Calculations on tungsten trisulfide (Pm-3m) with PBE yield a volume per atom of 25.7 Å³ per atom. Calculations on matlockite-type BaFI with r2SCAN yield a calculated band-gap energy of 4.51 eV. With PBE+D3(BJ), we obtain for AuAlI4 (R-3m) (at 1 GPa) a density of states within about 0.2 eV of the Fermi energy of 0.805 states/eV per atom. With SevenNet-l3i5 (machine-learned potential), we obtain for PbFe2TiO6 (R3) ((0001)-plane biaxial strain: +1%) an energy difference ΔE with respect to the unstrained lattice of 2.133 meV/atom and a direction-averaged in-plane stress σ_ip (positive for tension) of 2.843 GPa. Calculations on cotunnite-type SrH2 (Pnma) (-3.6% biaxial strain in the (001) plane) with SevenNet-0 (machine-learned potential) yield an energy difference ΔE with respect to the unstrained lattice of 8.765 meV/atom and a direction-averaged in-plane stress σ_ip (positive for tension) of -2.697 GPa. With TPSS, we obtain for Ag6BiSbSe6 (R3) a calculated minimum direct energy gap of 1.263 eV. Calculations on YScInN3 (P3m1) (uniaxial strain ε = -1% along [0001]) with PBEsol (remark: without LO-TO splitting) yield a maximum zone-center phonon frequency (no LO-TO splitting) of 589 cm^-1. Calculations on Ni3Sn2Sb2 (C2/m) (sheared by +2.25% between the [010] and [100] axes) with AM05 yield a calculated band-gap energy of 0.00 eV. Calculations on NbWTi2O8 (Immm) (uniaxial strain ε = +1.5% along [100]) with vdW-DF-cx yield a calculated band-gap energy of 0.00 eV. Calculations on SnCP2H5I3 (Amm2) with PBEsol yield a calculated minimum direct energy gap of 1.321 eV. Calculations on Cu2ScAlO4 (P-3m1) with SevenNet-l3i5+D3(BJ) (machine-learned potential) yield a volume per atom of 11.3 Å³ per atom. Calculations on a two-dimensional (2D) nanosheet of molybdenum diselenide with HSE06@PBE yield an electron affinity χ of 3.32 eV. With PBE, we obtain for Ta3NbRu4 (I4/mmm) (uniaxial strain ε = +2.4% along [001]) a volume per atom of 16.2 Å³ per atom. Calculations on AuAg2Bi2 (Cmce) (at 0.5 GPa) with r2SCAN yield a calculated band-gap energy of 0.00 eV. With MACE-MPA-0 (machine-learned potential), we obtain for Na5AuSb2 (R-3m) an arithmetic mean of the Voigt and Reuss shear moduli of 7.86 GPa, a Young's modulus E in the Hill approximation of 21.23 GPa, an elastic constant C11 of 40.91 GPa, an elastic constant C12 of 20.34 GPa, an elastic constant C13 of 9.14 GPa and an elastic constant C33 of 52.74 GPa. Calculations on InAlSe3 (P6_3/mmc) (same cell size and shape as YAlSe3) with PBEsol yield a ⟨d_NN⟩ of 2.585 Å and an In-site bond length averaged over the 6 nearest neighbours of 2.835 Å.